{"compound": "Sr2In4O7N", "space_group": "P1", "system": "near configuration", "method": "r²SCAN", "net spin moment of the cell [μB]": 2, "largest spin moment on one atom [μB]": 0.785, "interaction energy of the pair (negative for attraction) [eV]": -0.025}
{"compound": "Mg3Cd3STe5", "space_group": "P3m1", "system": "neutral Cd vacancy defect (next to 3 S and 1 Te), supercell of 48 atoms", "method": "r²SCAN+D4", "remark": "doubtful: the moment doesn't fit the electron count, so bands are partly filled on this k-mesh", "net spin moment of the cell [μB]": 1.556, "largest spin moment on one atom [μB]": 0.405}
{"compound": "tetragonal AgInS2", "system": "substitutional Zr impurity at the In site, 25% Zr doping", "method": "EV93", "net spin moment of the cell [μB]": 0.959, "largest spin moment on one atom [μB]": 0.472}
{"compound": "HfTi2GeO8", "space_group": "Immm", "system": "F substituting for O (next to 1 Hf and 2 Ti), 1 in 32", "method": "r²SCAN", "remark": "doubtful: the moment doesn't fit the electron count, so bands are partly filled on this k-mesh", "net spin moment of the cell [μB]": 0.825, "largest spin moment on one atom [μB]": 0.227}
{"compound": "YGaO3", "space_group": "C2/c", "system": "substitutional N impurity at the O site (site 1 of 3), on 1 of 24 sublattice sites", "method": "GGA-PBEsol", "net spin moment of the cell [μB]": 1, "largest spin moment on one atom [μB]": 0.585}
{"compound": "beta-Ga2O3", "space_group": "C2/m", "system": "Ni substituting for Ga (6-fold site), 12.5% Ni", "method": "r²SCAN", "net spin moment of the cell [μB]": 1, "largest spin moment on one atom [μB]": 0.886}
{"compound": "half-Heusler LiZnAs", "space_group": "F-43m", "system": "neutral As interstitial, 48-atom cell", "method": "r²SCAN", "net spin moment of the cell [μB]": 1, "largest spin moment on one atom [μB]": 0.184}
{"compound": "NaAg2BiBr6", "space_group": "R3", "system": "substitutional Pt impurity at the Na site, on 1 of 4 sublattice sites", "method": "DD-r²SCANH", "remark": "doubtful", "net spin moment of the cell [μB]": 1}
{"compound": "CaV2O4", "space_group": "I4_1/amd", "system": "substitutional Co impurity at the vanadium site, on 1 of 8 sublattice sites", "method": "r²SCAN", "net spin moment of the cell [μB]": 1.934, "largest spin moment on one atom [μB]": 2.617}
{"compound": "SrZrAs2O8", "space_group": "C2/m", "system": "substitutional Si impurity at the As site, on 1 of 6 sublattice sites", "method": "r²SCAN+D3(BJ)", "net spin moment of the cell [μB]": 1, "largest spin moment on one atom [μB]": 0.651}
{"compound": "Ga3PAs2", "space_group": "P3m1", "system": "neutral As vacancy (site 1 of 4), 36-atom cell", "method": "GGA-PBEsol", "remark": "doubtful", "net spin moment of the cell [μB]": 0.500, "largest spin moment on one atom [μB]": 0.053}
{"compound": "TiSnS2Se2", "space_group": "P-3m1", "system": "Nb substituting for Ti, 1 in 4", "method": "rVV10", "remark": "doubtful: the moment doesn't fit the electron count, so bands are partly filled on this k-mesh", "net spin moment of the cell [μB]": 0.841, "largest spin moment on one atom [μB]": 0.360}